DFT results

Hf4CN2 [I-4m2], -2.4% biaxial strain in the (100) plane | PET-MAD-S 1.6 (machine-learned potential) | energy relative to the unstrained cell: 24.76 meV/atom | mean in-plane stress, positive in tension: -13.02 GPa
NbTaAl2N4O2 [P1], -2.4% uniaxial strain along [100], other dimensions held | GGA-PBE | energy relative to the unstrained cell: 4.388 meV/atom | uniaxial stress, positive in tension: -3.382 GPa
Sn2Pb3S2Se3 [R3m], -3% biaxial strain in the (001) plane | MACE-MPA-0 (machine-learned potential) | energy relative to the unstrained cell: 9.830 meV/atom | mean in-plane stress, positive in tension: -1.732 GPa
GeSi2N4 [Pm], +2% biaxial strain in the (001) plane | PET-MAD-S 1.6 (machine-learned potential) | energy relative to the unstrained cell: 11.65 meV/atom | mean in-plane stress, positive in tension: 8.240 GPa
InScN2 [R-3m], +0.5% biaxial strain in the (0001) plane | GGA-PBEsol | energy relative to the unstrained cell: 0.807 meV/atom | mean in-plane stress, positive in tension: 2.134 GPa
LiKHI [P4mm], +3% biaxial strain in the (100) plane | PET-MAD-S 1.6 (machine-learned potential) | energy relative to the unstrained cell: 5.947 meV/atom | mean in-plane stress, positive in tension: 1.074 GPa
AlInCu2O4 [C2/m], -1% biaxial strain in the (001) plane | SevenNet-0 (machine-learned potential) | energy relative to the unstrained cell: 2.006 meV/atom | mean in-plane stress, positive in tension: -2.614 GPa
NbTaP2 [Imm2], +4.5% shear strain between [010] and [100] | GGA-PBE | energy relative to the unstrained cell: 19.14 meV/atom | shear stress: 8.512 GPa